## Be-Zr co-doped wurtzite GaN with 25% Be and 25% Zr on the cation sites, 0 GPa, Ga24Be12Zr12N48 quasirandom supercell, single configuration
r²SCAN+rVV10 results
mean Z*_⊥(N), perpendicular to c: -2.83 e
mean BEC of N along c: -3.04 e